Computed values

| Compound | Space group | System | Functional | Remark | Result |
|---|---|---|---|---|---|
| SiAsCl | No. 46 | - | r2SCAN+D3(BJ) | - | harmonic mean of the directional hole effective masses 1.530 m0 |
| SnPb4Ge5 | I-4m2 | - | PBE | - | V/N 32.8 Å³/atom |
| TiSe | No. 194 | -1.2% biaxial strain in the (0001) plane | PBEsol | - | lowest zone-center optical phonon frequency (negative if imaginary) 176.6 cm⁻¹ |
| Ca<sub>2</sub>Ti<sub>2</sub>MnO<sub>8</sub> | No. 12 | +2% biaxial strain in the (001) plane | optB86b-vdW | - | largest atomic spin magnetic moment 2.675 μ_B |
| MgInAlO4 | R3m | +2% uniaxial strain along [1-100] | MACE-MPA-0 (machine-learned potential) | - | strain energy per atom 2.292 meV atom⁻¹; uniaxial stress (tension positive) 3.196 GPa |
| Pb<sub>3</sub>TiF<sub>10</sub> | No. 47 | - | PET-MAD-S 1.6 (machine-learned potential) | - | lowest zone-center optical phonon frequency (negative if imaginary) -277.4 cm⁻¹ |
| MnFe2Co4Ni5 | Pmmm | +3.6% uniaxial strain along [001] | MACE-MPA-0 (machine-learned potential) | - | V/N 11.4 Å³/atom |
| YScAlN<sub>3</sub> | No. 156 | +1% biaxial strain in the (0001) plane | MACE-MPA-0 (machine-learned potential) | without LO-TO splitting | highest-frequency Γ mode without LO–TO splitting 638 cm⁻¹ |
| Mn<sub>2</sub>RuPtSb<sub>2</sub> | No. 31 | - | MACE-MPA-0 (machine-learned potential) | - | G<sub>VRH</sub> 18.35 GPa; E<sub>Hill</sub> 50.65 GPa |
| HfCoNiSi2 | I-4m2 | -1% uniaxial strain along [110] | PBEsol | - | V/N 13.0 Å³/atom |
| monoclinic GaAlO<sub>3</sub> | - | -2% biaxial strain in the (001) plane | PBEsol | - | electron effective mass m* 0.32 m0 |
| AlNO4 | P3221 | - | PBE0@PBE | - | theoretical electronic band gap 8.55 eV |
| InAl5 | C2/m | +1.5% uniaxial strain along [001] | PBEsol | - | DOS within ~0.2 eV of E<sub>F</sub> 0.429 states/eV per atom; strain energy per atom 0.265 meV atom⁻¹; uniaxial stress (tension positive) 0.096 GPa |
| Hf2NbVO8 | Cmm2 | -3% uniaxial strain along [100] | PBEsol | - | net magnetic moment μ 0.17 μB per atom |
| InScZnO<sub>4</sub> | No. 160 | +0.8% biaxial strain in the (11-20) plane | PBE | - | electron effective mass m* 0.26 m0 |
| Pt6SiGe2 | P-6 | - | PET-OMat-S (machine-learned potential) | - | stiffness matrix element C44 54.56 GPa |